We ran rev-vdW-DF2 on CH3C(O)CHCCH2* + O* → CH3C(O)CHCCH* + OH* on Mo(321) (remark: this method missed its lab check) and found that its ETS − EIS, with the reactants adsorbed separately as the initial state is 1.21 eV. We ran r2SCAN+rVV10//rev-vdW-DF2 on the reaction PhEt* + O* → cyclo[C(CHCH3)CHCHCHCHCH]* + OH* on Ru(0001) (PhEt: ethylbenzene) (remark: the same calculation in rev-vdW-DF2 missed its lab check; a lower path, on which other bonds change too, may exist) and found that its ETS − EIS, with the reactants adsorbed separately as the initial state is 1.57 eV. When the reaction cyclo[C(C)CHCHCHCH]* + O* → cyclo[C(C)CCHCHCH]* + OH* on Ir(111) is calculated with RPBE//rev-vdW-DF2, the ETS − EIS, with the reactants adsorbed separately as the initial state is 1.34 eV. We ran optB88-vdW//rev-vdW-DF2 on RhCl(PF3)2* + Al* → Rh(PF3)2* + AlCl* on Rh(211) (remark: the same calculation in rev-vdW-DF2 missed its lab check; a bond is so stretched that an adsorbate may be little more than its pieces; the barrier may be far too high, as the path may not begin at the reactant's lowest pose; only an estimate, as no saddle converged) and found that its ETS − EIS, with the reactants adsorbed separately as the initial state is 0.36 eV.